1. MgYAuGa in F-43m, No. 216, ε_[110] = -1%, uniaxial: r2SCAN (remark: without LO-TO splitting) highest optical phonon frequency at Γ 219 cm⁻¹